Calculated properties

## TiCa4Ge3N8 [P-4]
r2SCAN, quasi-harmonic to first order results
r²SCAN linear thermal expansion coefficient αc at 300 K: 12.9 ×10⁻⁶ K⁻¹

## lithium zirconium nitride [P-3m1]
r2SCAN, quasi-harmonic to first order results
r²SCAN linear thermal expansion coefficient αc at 300 K: 15.1 ×10⁻⁶ K⁻¹